First-principles data

[r²SCAN+rVV10] ordered In0.5Al1.5O3 (space group C2/c): density = 4.66 g/cm³, energy above competing phases = 45 meV/atom, cohesive energy = 6.06 eV/atom
[r²SCAN] ZrSi2N4 (space group P2_1): volume = 11.1 Å³ per atom
[r²SCAN] intermetallic MgFeAl2 (space group Cmcm): density = 3.45 g/cm³, energy above competing phases = 181 meV/atom, cohesive energy = 3.40 eV/atom, states at Fermi level = 0.43 per eV per atom
[r²SCAN+U] scandium chromium molybdenum nitride Sc2CrMoN4 (space group Cc): shear modulus = 168 GPa, Young's modulus = 404 GPa
[r²SCAN] intermetallic Pt5Cd4In8 (space group Amm2): volume = 22.7 Å³ per atom
[r²SCAN+rVV10] Y2ZrN2S2 (space group I4/mcm): volume = 21.6 Å³ per atom
[r²SCAN] AgBS2 (space group I-42d): shear modulus = 26 GPa, Young's modulus = 73 GPa
[r²SCAN+U] NaMg2Cr2F14 (space group C2/m): volume = 14.6 Å³ per atom
[r²SCAN+rVV10] Ni2O(SO4)2·9H2O (space group P1): net moment = 0.05 μB per atom
[r²SCAN] SrCuSb2O5 (space group P-1): net moment = 0.00 μB per atom
[r²SCAN] Ag2OF (space group P-3m1): volume = 13.6 Å³ per atom
[r²SCAN] ZrWO2N2 (space group P2_1): shear modulus = 96 GPa, Young's modulus = 250 GPa
[HSE06] thallium tungsten oxide Tl2W2O7 (space group P2_1/c): calculated least direct gap = 3.17 eV, calculated band gap with spin-orbit coupling = 2.90 eV
[r²SCAN] V2Mn3Ge (space group P-3m1): net moment = 0.83 μB per atom
[r²SCAN] ZnSc2Se4 (space group Fd-3m): energy of formation = -1.64 eV per atom
[PBEsol+DMFT at 600 K, paramagnetic] manganese niobium oxide MnNb12O11 (space group I4/mmm), double counting: following, bands: pbesol, kelvin: 600: paramagnet's gap by DMFT = 0.0 eV, lasting local moment by DMFT = 1.08 μB, instantaneous local moment by DMFT = 1.92 μB